Computed values

crystal & space group & case & method & remark & mean bond length d_N–Ga from the defect N to its 3 nearest Ga atoms (64-atom host supercell, 1×1×1 k-mesh) [Å] \\
\hline
zinc-blende GaAs & F-43m & N on As's site next to a vacancy of Ga, charge -1, C3v symmetry & RPBE at r²SCAN's lattice & the ground state's spin is unsure; the cell may be too small & 1.940 \\